At the PBEsol+SOC level, hcp Ni (space group P63/mmc) shows a net spin moment of 0.62 μ_B/atom. Measurements on Ni (Fm-3m) find a saturation moment per atom of 0.604 μB (extrapolated to 0 K). According to r2SCAN, Pb2ZrSnO6 (space group P4mm) has a CBM effective mass of 0.36 mₑ. At the r2SCAN+rVV10 level, NbPt2Se4Te2 (space group Cm) (remark: doubtful: the average over energy may be far from the value at the Fermi level itself, and can even change the other way) shows a density of states N(E) averaged over approximately EF ± 0.2 eV of 0.466 states/eV per atom. At the SCAN level, AuCu3Sn4 (space group P-3m1) (remark: doubtful: it includes the strain energy of another functional's geometry) shows an E_f of -0.10 eV/atom. According to MEAM (force field), L10 CoPt (+4.5% biaxial strain in the (001) plane) has an E_strain of 45.26 meV per atom and an average in-plane stress (tensile positive) of 11.81 GPa. At the SevenNet-0 (machine-learned potential) level, La6LuGaO (space group F-43m) (remark: without LO-TO splitting) shows an ω_max(Γ) of 131 cm^-1. At the SevenNet-l3i5 (machine-learned potential) level, CdZn4SeTe4 (space group Cm) (remark: without LO-TO splitting) shows an ω_max(Γ) of 193 cm^-1. According to r2SCAN, RuAu7 (space group I4/mmm) has a calculated bandgap of 0.00 eV. According to rev-vdW-DF2, TiPt3Se6Te2 (space group P3m1) has an E_f of -0.53 eV/atom. At the r2SCAN level, YMnFeSi2 (space group F222) (F222 order) shows a net spin moment of 0.64 μ_B/atom. At the r2SCAN level, Co5PtPdNi3 (space group Amm2) shows a density of states N(E) averaged over approximately EF ± 0.2 eV of 0.724 states/eV per atom, a spin polarization ratio near the Fermi energy of -62.19 % and a maximum atom-resolved spin moment of 2.071 μ_B. At the PBEsol level, Co2Ag3Ru3 (space group Amm2) shows a density of 11.21 g/cc, a mean distance to the closest neighbouring atom of 2.542 Å, a cell parameter a of 2.644 Å, a b of 10.86 Å, a length of lattice vector c of 7.682 Å and an average distance from the Ru site to its 11 nearest neighbors of 2.666 Å. According to PET-OMat-S (machine-learned potential), MnFeNi6 (space group P4/mmm) has a volume of 11.2 Å3/atom. At the PBEsol level, Ga3AlNAs3 (space group R3m) shows a density of states N(E) averaged over approximately EF ± 0.2 eV of 0.080 states/eV per atom. According to r2SCAN+rVV10, Cs5CuO2Te (space group P4/mmm) (remark: doubtful: it includes the strain energy of another functional's geometry) has an E_f of -1.24 eV/atom. According to PET-OMat-S (machine-learned potential), FeRh4AgGa2 (space group P4/mmm) has a volume of 14.3 Å3/atom. According to PBEsol+SOC, URhSn5 (space group P4/mmm) has a net spin moment of 0.26 μ_B/atom. At the LDA level, W3TaS8 (space group P-6m2) shows a density of states N(E) averaged over approximately EF ± 0.4 eV of 0.188 states/eV per atom. At the optB86b-vdW level, VSi2C3 (space group Cm) (remark: doubtful: it includes the strain energy of another functional's geometry) shows an E_f of 0.00 eV/atom. According to PBEsol, TiMo5Al2 (space group P-4m2) has an E_f of -0.27 eV/atom. At the HSE06 level, Ag5Au3 (space group P2/m) (remark: without LO-TO splitting) shows an ω_max(Γ) of 152 cm^-1. At the PET-MAD-S 1.6 (machine-learned potential) level, ScZrP2 (space group R-3m) (+2.4% uniaxial strain along [0001]) shows an E_strain of 3.553 meV per atom and an axial stress under uniaxial loading (tensile positive) of 2.587 GPa. At the PBEsol level, Hf5TaVC3 (space group P3m1) (at 3 GPa) shows a volume of 15.2 Å3/atom. At the PET-OMat-S (machine-learned potential) level, Mg2WO5 (space group Cmcm) shows an isotropic shear modulus μ (Hill approximation) of 63.19 GPa, a Hill Young's modulus EH of 161.6 GPa, a Voigt-Reuss-Hill Poisson ratio ν_VRH of 0.279, a speed of sound (longitudinal, polycrystalline) of 6.323 km s⁻¹, a transverse elastic wave velocity in the polycrystal of 3.502 km s⁻¹ and a θD from elastic constants of 499.3 K.